DFT results

[r2SCAN] zinc blende gallium monophosphide in F-43m, Cu at the Ga position (remark: this charge state isn't settled): d_min(Cu–P), q = 0 = 2.27 angstrom, Cu dopant offset from the lattice site at q = 0 = 0.04 angstrom